DFT results

Task: estimate the B3LYP result for Pb2ZrHfO6 (Pmm2).
Answer: calculated band gap 3.7 eV

Task: estimate the GGA-PBEsol result for the ordered Li2Ge0.5Si0.5S3 (010) surface (Cm) (17.7 Å thick film).
Answer: ionization potential 5.9 eV